- hexagonal moly disilicide, $\mathrm{Na_{Si}}$, 1 out of 18: PET-OMAD-S (machine-learned potential) substitution energy 2.55 eV
- hexagonal SnPt$_{3}$La$_{2}$ (P6$_{3}$/mmc), neutral $\mathrm{Pt_{Sn}}$, 36-atom cell, μ$_{i}$ = μ$_{i}$(pure element): PBEsol defect formation energy 0.30 eV